Computed values

LDA run on MoNbS3Se (space group P3m1, trigonal) finished: formation energy = -1.03 eV/atom
PBE run on MoO6W (space group P21, monoclinic) (remark: doubtful: it includes the strain energy of another functional's geometry) finished: formation energy = -2.06 eV/atom
optB86b-vdW run on Ga3O12Sc3W (space group R3, rhombohedral) finished: formation energy = -2.76 eV/atom
PBE+D3(BJ) run on MoNbSe8Ta2 (space group Imm2, orthorhombic) finished: formation energy = -0.77 eV/atom